Computed values

crystal & system & functional & remark & result \\
\hline
the aqueous cleavage of the Si-O bond of Si(NHSiH3)(OSiH3)(OH)-OSiH3 (a cluster model of silicon oxynitride) by acid hydrolysis with H3O⁺ & 3 further explicit waters, etchant at 1 mol/L, associative path & ωB97M-V/SMD//B3LYP-D4 & this method missed its lab check & E$_{el}$(INT3, adduct) − E$_{el}$(separated reactants) -33.3 kJ mol⁻¹; electronic energy of the fourth saddle point (Si–O dissociation step) relative to the separated-reactant asymptote -19.0 kJ mol⁻¹; ΔE$_{elec}$ of the product complex vs. separated reactants -25.0 kJ mol⁻¹ \\
Si–O bond cleavage in Si(OH)F$_2$-OSi(OH)$_3$ (SiO$_2$ cluster model) by HF$_2$⁻ and NH$_4$⁺ in aqueous solution & associative mechanism, 3 additional explicit waters, preformed etchant complex at 1 mol/L & ωB97M-V/SMD//B3LYP-D4 & this method missed its lab check & E$_{el}$(INT3, adduct) − E$_{el}$(separated reactants) -88.9 kJ mol⁻¹; electronic energy of the fourth saddle point (Si–O dissociation step) relative to the separated-reactant asymptote -87.9 kJ mol⁻¹; ΔE$_{elec}$ of the product complex vs. separated reactants -99.6 kJ mol⁻¹ \\
Si–N bond cleavage by aqueous NH$_2$O⁻ in the silicon nitride cluster model Si(NHSiH$_3$)$_3$-NH$_2$ & associative pathway, 3 additional explicit waters, etchant concentration 1 mol/L & ωB97M-V/SMD//B3LYP-D4 & this method missed its lab check & E$_{el}$(INT3, adduct) − E$_{el}$(separated reactants) -51.5 kJ mol⁻¹; electronic energy of the fourth saddle point (Si–N dissociation step) relative to the separated-reactant asymptote -39.5 kJ mol⁻¹; ΔE$_{elec}$ of the product complex vs. separated reactants -110.0 kJ mol⁻¹ \\
rupture of the Si–N bond of Si(NH$_2$)$_3$-NHSiH$_3$ (a model cluster for silicon nitride) by a water molecule with the aid of ethane-1,2-diamine in aqueous solution & associative pathway, 3 additional explicit waters, etchant concentration 1 mol/L & ωB97M-V/SMD//B3LYP-D4 & this method missed its lab check & E$_{el}$(INT3, adduct) − E$_{el}$(separated reactants) -79.5 kJ mol⁻¹; E$_{el}$(TS4, H transfer) − E$_{el}$(separated reactants) -4.0 kJ mol⁻¹; electronic energy of the fourth intermediate (an adduct) with respect to the isolated reactants -23.7 kJ mol⁻¹; electronic energy of the fifth transition state relative to the separated reactants (H transfer) -26.9 kJ/mol; relative electronic energy of adduct IM5 (separated reactants as zero) -47.2 kJ mol⁻¹; electronic energy of the sixth transition state relative to the separated reactants (Si-N breaks) -34.9 kJ/mol \\
the aqueous cleavage of the Si-N bond of Si(NH2)3-NHSi(OH)3 (a cluster model of silicon nitride) by acid hydrolysis with H3O⁺ & 3 further explicit waters, etchant at 1 mol/L, associative path & ωB97M-V/SMD//B3LYP-D4 & this method missed its lab check & E$_{el}$(INT3, adduct) − E$_{el}$(separated reactants) -174.1 kJ mol⁻¹; electronic energy of the fourth transition state relative to the separated reactants (3 H transfers) -96.7 kJ/mol; electronic energy of the fourth intermediate (an adduct) with respect to the isolated reactants -146.6 kJ mol⁻¹; electronic energy of the fifth transition state relative to the separated reactants (H transfer) -121.6 kJ/mol; relative electronic energy of adduct IM5 (separated reactants as zero) -138.9 kJ mol⁻¹; electronic energy of the sixth transition state relative to the separated reactants (Si-N breaks) -116.2 kJ/mol \\
Si–O bond scission in aqueous SiF$_3$-OSiH$_3$, a molecular model of SiO$_2$, by H2O with the aid of H$_2$SO$_4$ & associative mechanism, 3 additional explicit waters, preformed etchant complex at 1 mol/L & ωB97M-V/SMD//B3LYP-D4 & this method missed its lab check & E$_{el}$(INT3, adduct) − E$_{el}$(separated reactants) -24.3 kJ mol⁻¹; ΔE$_{elec}$ of the product complex vs. separated reactants -27.5 kJ mol⁻¹ \\
aqueous-phase acidic hydrolysis of the silicon–nitrogen bond by H$_3$O⁺ in silicon nitride modeled as the Si(NH$_2$)(OH)$_2$-N(SiH$_3$)$_2$ cluster & associative pathway, 3 additional explicit waters, etchant concentration 1 mol/L & ωB97M-V/SMD//B3LYP-D4 & this method missed its lab check & E$_{el}$(INT3, adduct) − E$_{el}$(separated reactants) -100.0 kJ mol⁻¹; electronic energy of the fourth saddle point (Si–N dissociation step) relative to the separated-reactant asymptote -85.9 kJ mol⁻¹; ΔE$_{elec}$ of the product complex vs. separated reactants -102.5 kJ mol⁻¹ \\
aqueous-phase scission of the silicon–nitrogen bond in Si(OH)$_3$-NHSi(CH$_3$)$_3$ (a molecular model for SiCN) by the F⁻ ion & associative pathway, 3 additional explicit waters, etchant concentration 1 mol/L & ωB97M-V/SMD//B3LYP-D4 & this method missed its lab check & E$_{el}$(INT3, adduct) − E$_{el}$(separated reactants) -38.5 kJ mol⁻¹; electronic energy of the fourth saddle point (Si–N dissociation step) relative to the separated-reactant asymptote -28.1 kJ mol⁻¹; ΔE$_{elec}$ of the product complex vs. separated reactants -75.5 kJ mol⁻¹ \\
the aqueous cleavage of the Si-O bond of SiF3-OAs(OH)2 (a cluster model of arsenic-doped oxide) by F⁻ & 3 further explicit waters, etchant at 1 mol/L, associative path & ωB97M-V/SMD//B3LYP-D4 & this method missed its lab check & E$_{el}$(INT3, adduct) − E$_{el}$(separated reactants) -97.4 kJ mol⁻¹; electronic energy of the fourth saddle point (Si–O dissociation step) relative to the separated-reactant asymptote -92.1 kJ mol⁻¹; ΔE$_{elec}$ of the product complex vs. separated reactants -106.4 kJ mol⁻¹ \\
the aqueous cleavage of the B-O bond of B(OH)2-OB(OH)2 (a cluster model of B2O3) by water & 3 further explicit waters, in pure water, associative path & ωB97M-V/SMD//B3LYP-D4 & this method missed its lab check & E$_{el}$(INT3, adduct) − E$_{el}$(separated reactants) -1.6 kJ mol⁻¹; electronic energy of the fourth saddle point (B–O dissociation step) relative to the separated-reactant asymptote -1.7 kJ mol⁻¹; ΔE$_{elec}$ of the product complex vs. separated reactants -39.9 kJ mol⁻¹ \\
aqueous cleavage of the Si-N bond of SiF2-NH in the ring SiF2NH(SiH2NH)2 (a cluster model of silicon nitride) by water & extra explicit H2O: 3, medium: pure water, mechanism: associative & ωB97M-V/SMD//B3LYP-D4 & this method missed its lab check & E$_{el}$(INT3, adduct) − E$_{el}$(separated reactants) -59.2 kJ mol⁻¹; electronic energy of the fourth saddle point (Si–N dissociation step) relative to the separated-reactant asymptote -51.8 kJ mol⁻¹; ΔE$_{elec}$ of the product complex vs. separated reactants -110.4 kJ mol⁻¹ \\
Si-O bond-breaking step in wet etching of borosilicate glass (cluster model SiF$_3$-OB(OH)$_3$⁻) by aqueous HF$_2$⁻ & associative pathway, 3 additional explicit waters, etchant concentration 1 mol/L & ωB97M-V/SMD//B3LYP-D4 & this method missed its lab check; continuum solvation is poor at so high a charge & E$_{el}$(INT3, adduct) − E$_{el}$(separated reactants) -98.5 kJ mol⁻¹; electronic energy of the fourth saddle point (Si–O dissociation step) relative to the separated-reactant asymptote -71.5 kJ mol⁻¹; ΔE$_{elec}$ of the product complex vs. separated reactants -116.1 kJ mol⁻¹ \\
Zr–O bond cleavage in Zr(OH)$_3$-OZr(OH)$_3$ (ZrO$_2$ cluster model) by HF$_2$⁻ and NH$_4$⁺ in aqueous solution & 3 additional explicit water molecules, 1 M preassociated etchant, incoming ligand binds to the metal first & ωB97M-V/SMD//B3LYP-D4 & this method missed its lab check; includes the metal's uptake of water; the metal may hold too few waters; forms with a further bridge, which can be much lower, were left out & electronic energy of the third intermediate relative to the separated reactants (with the bond whole and a new group other than water on the metal) -241.6 kJ/mol; electronic energy of the fourth saddle point (Zr–O dissociation step) relative to the separated-reactant asymptote -183.6 kJ mol⁻¹; ΔE$_{elec}$ of the product complex vs. separated reactants -185.7 kJ mol⁻¹ \\
Si-O hydrolysis aided by H2NCH2CH2NH2 (aqueous, SiO$_2$ modeled as the cluster Si(OSiH$_3$)F$_2$-OSiH$_3$) & associative pathway, 3 additional explicit waters, etchant concentration 1 mol/L & ωB97M-V/SMD//B3LYP-D4 & this method missed its lab check & E$_{el}$(INT3, adduct) − E$_{el}$(separated reactants) -91.8 kJ mol⁻¹; electronic energy of the fourth saddle point (Si–O dissociation step) relative to the separated-reactant asymptote -60.9 kJ mol⁻¹; ΔE$_{elec}$ of the product complex vs. separated reactants -92.5 kJ mol⁻¹ \\
Ge–O bond cleavage in GeF$_3$-OGe(OH)$_3$ (a cluster model of GeO$_2$) by HF together with H$_3$O⁺ in aqueous solution & associative mechanism, 3 additional explicit waters, preformed etchant complex at 1 mol/L & ωB97M-V/SMD//B3LYP-D4 & this method missed its lab check & E$_{el}$(INT3, adduct) − E$_{el}$(separated reactants) -127.5 kJ mol⁻¹; electronic energy of the fourth transition state relative to the separated reactants (Ge-O breaks and H transfer) -84.6 kJ/mol; ΔE$_{elec}$ of the product complex vs. separated reactants -129.4 kJ mol⁻¹ \\
aqueous cleavage of the Si-O bond of SiF-O at a corner of the cage Si4O6, whose other corners bear H (a cluster model of SiO2) by acid hydrolysis with H3O⁺ & associative pathway, 3 additional explicit waters, etchant concentration 1 mol/L & ωB97M-V/SMD//B3LYP-D4 & this method missed its lab check; probably too high, as the hydronium must stay beside the bond & E$_{el}$(INT3, adduct) − E$_{el}$(separated reactants) -22.7 kJ mol⁻¹; electronic energy of the fourth saddle point (Si–O dissociation step) relative to the separated-reactant asymptote -12.1 kJ mol⁻¹; ΔE$_{elec}$ of the product complex vs. separated reactants -93.0 kJ mol⁻¹ \\
the aqueous cleavage of the B-O bond of B(OH)F-OSi(OH)3 (a cluster model of borosilicate glass) by water & 3 further explicit waters, in pure water, associative path & ωB97M-V/SMD//B3LYP-D4 & this method missed its lab check & E$_{el}$(INT3, adduct) − E$_{el}$(separated reactants) -30.5 kJ mol⁻¹; electronic energy of the fourth saddle point (B–O dissociation step) relative to the separated-reactant asymptote -29.9 kJ mol⁻¹; ΔE$_{elec}$ of the product complex vs. separated reactants -49.9 kJ mol⁻¹ \\
H$_3$PO$_4$-mediated Si–N bond breaking with H$_3$O⁺ participation in the SiF$_3$-NHSiH$_3$ cluster model of SiN_x in aqueous media & associative mechanism, 3 additional explicit waters, preformed etchant complex at 1 mol/L & ωB97M-V/SMD//B3LYP-D4 & this method missed its lab check & E$_{el}$(INT3, adduct) − E$_{el}$(separated reactants) -115.0 kJ mol⁻¹; electronic energy of the fourth transition state relative to the separated reactants (Si-N breaks and H transfer) -47.5 kJ/mol; ΔE$_{elec}$ of the product complex vs. separated reactants -112.2 kJ mol⁻¹ \\
aqueous-phase Si–N bond breaking by HCl in silicon nitride modeled by the SiF$_3$-N(SiH$_3$)$_2$ cluster & associative mechanism, 3 additional explicit waters, preformed etchant complex at 1 mol/L & ωB97M-V/SMD//B3LYP-D4 & this method missed its lab check & E$_{el}$(INT3, adduct) − E$_{el}$(separated reactants) -49.5 kJ mol⁻¹; electronic energy of the fourth transition state relative to the separated reactants (Si-Cl forms and H transfer) -18.8 kJ/mol; electronic energy of the fourth intermediate (an adduct) with respect to the isolated reactants -35.5 kJ mol⁻¹; ΔE$_{elec}$ of TS5 (Si-N bond rupture) relative to infinitely separated reactants -21.8 kJ mol⁻¹; ΔE$_{elec}$ of the product complex vs. separated reactants -49.8 kJ mol⁻¹ \\
reaction of Ti(OH)$_3$-NHTi(OH)$_3$ (a model cluster for the oxidized titanium nitride surface) with H$_2$O$_2$ in water that breaks the Ti–N bond without O–O cleavage & 3 additional explicit water molecules, 1 M etchant, pathway in which the metal first binds the incoming group & ωB97M-V/SMD//B3LYP-D4 & this method missed its lab check; includes the metal's uptake of water; the metal may hold too few waters; forms with a further bridge, which can be much lower, were left out & electronic energy of the third intermediate relative to the separated reactants (with the bond whole and a new group other than water on the metal) -146.3 kJ/mol; electronic energy of the fourth saddle point (Ti–N dissociation step) relative to the separated-reactant asymptote -76.1 kJ mol⁻¹; ΔE$_{elec}$ of the product complex vs. separated reactants -129.7 kJ mol⁻¹ \\
aqueous cleavage of the Si-O bond of SiF3-OAs(OH)2 (a cluster model of arsenic-doped oxide) by water & extra explicit H2O: 3, medium: pure water, mechanism: associative & ωB97M-V/SMD//B3LYP-D4 & this method missed its lab check & E$_{el}$(INT3, adduct) − E$_{el}$(separated reactants) -38.3 kJ mol⁻¹; electronic energy of the fourth saddle point (Si–O dissociation step) relative to the separated-reactant asymptote -24.9 kJ mol⁻¹; ΔE$_{elec}$ of the product complex vs. separated reactants -56.7 kJ mol⁻¹ \\
wet-etch step in which aqueous HF and H$_3$O⁺ together break the Ge-O bond of the SiGe oxide model Ge(OH)$_2$F-OSiH$_3$ & associative mechanism, 3 additional explicit waters, preformed etchant complex at 1 mol/L & ωB97M-V/SMD//B3LYP-D4 & this method missed its lab check & E$_{el}$(INT3, adduct) − E$_{el}$(separated reactants) -91.9 kJ mol⁻¹; electronic energy of the fourth transition state relative to the separated reactants (2 H transfers) -63.1 kJ/mol; electronic energy of the fourth intermediate (an adduct) with respect to the isolated reactants -73.5 kJ mol⁻¹; electronic energy of the fifth transition state relative to the separated reactants (H transfer) -62.3 kJ/mol; relative electronic energy of adduct IM5 (separated reactants as zero) -61.7 kJ mol⁻¹; electronic energy of the sixth transition state relative to the separated reactants (Ge-O breaks) -46.1 kJ/mol \\
Si–N bond cleavage by aqueous HF$_2$⁻ in the silicon nitride cluster model Si(NH$_2$)F$_2$-NH$_2$ & associative pathway, 3 additional explicit waters, etchant concentration 1 mol/L & ωB97M-V/SMD//B3LYP-D4 & this method missed its lab check & E$_{el}$(INT3, adduct) − E$_{el}$(separated reactants) -134.5 kJ mol⁻¹; electronic energy of the fourth saddle point (Si–N dissociation step) relative to the separated-reactant asymptote -87.8 kJ mol⁻¹; ΔE$_{elec}$ of the product complex vs. separated reactants -187.6 kJ mol⁻¹ \\
Si–O hydrolysis by H2O(l) in borosilicate glass modeled as the SiF$_3$–OB(OH)$_2$ cluster & extra explicit H2O: 3, medium: pure water, mechanism: associative & ωB97M-V/SMD//B3LYP-D4 & this method missed its lab check & E$_{el}$(INT3, adduct) − E$_{el}$(separated reactants) -35.8 kJ mol⁻¹; electronic energy of the fourth saddle point (Si–O dissociation step) relative to the separated-reactant asymptote -35.3 kJ mol⁻¹; ΔE$_{elec}$ of the product complex vs. separated reactants -59.3 kJ mol⁻¹ \\